First-principles data

HSE06 predicts that Zn2P (space group C2/m) has a DOS near EF (about ±0.4 eV) of 0.272 states/eV per atom.

PET-OMAD-S (machine-learned potential) gives TiAlSi (space group Cmcm) a lowest ω_opt(Γ) (< 0 if imaginary) of 169.8 1/cm.